4H-CSi, complex of vanadium on the silicon site and scandium on the silicon site, 4H polytype, charge 0, on the Si site with 4 C at 1.88 to 1.89 Å and the Si site with 4 C at 1.89 to 1.90 Å, atom: Sc with 4 C at 2.10 to 2.15 Å, part of the defect / r2SCAN ΔSCF (remark: such values missed their lab check, which had only other elements) / Sc 2p core-level shift with respect to Sc_Si in the -1 charge state: 0.66 eV / initial-state term of ΔEB(Sc 2p) (reference: Sc on the Si site, defect charge -1): 0.71 eV / final-state contribution to the Sc 2p core-level shift relative to Sc on the Si site in charge state -1: -0.05 eV
wurtzite AlN (P63mc), S on N's site next to Sc on Al's site, charge +1, atom: Sc with 4 N at 2.02 to 2.38 Å and 1 S at 2.42 Å, part of the defect / PBEsol ΔSCF on r2SCAN geometries (remark: such values missed their lab check, which had only other elements) / Sc 2p core-level shift with respect to Sc_Al in the 0 charge state: 0.32 eV
HfZrO4 (Pc), La on Zr's site next to Sc on Hf's site, polar orthorhombic phase, Hf and Zr in alternate (001) planes, charge 0, atom: Sc with 7 O at 2.01 to 2.31 Å, part of the defect / r2SCAN ΔSCF (remark: such values missed their lab check, which had only other elements) / Sc 2p core-level shift with respect to Sc_Hf in the -1 charge state: 0.08 eV / initial-state term of ΔEB(Sc 2p) (reference: Sc on the Hf site, defect charge -1): 0.08 eV / final-state contribution to the Sc 2p core-level shift relative to Sc on the Hf site in charge state -1: 0.00 eV